DFT results

hydroxylated α-cristobalite SiO2(101) (single silanols, 4.9 OH/nm²), band of the bend of OH bonded to Ru and Si (mixed with the Si-O stretch of O bonded to Ru and Si; one mode per cell) at the reacting site after the step O-Ru(EtCp)* + N2H4 → O-Ru(NHNH2)* + EtCpH (earlier: Ru(EtCp)(dmpd) binds at O-H and loses dmpd as Hdmpd; dmpd = 2,4-dimethylpentadienyl), 1.6 nm² cell by r²SCAN+rVV10 (remark: such values missed their lab check in r2SCAN+rVV10; the product may have lower forms) => harmonic frequency 1044 1/cm